HSE06, of the electrons alone, at long wavelengths gives Al4Mg3O9 in P-1, #2 a refraction index of 1.698 and a refractive index anisotropy (Δn) of 0.005.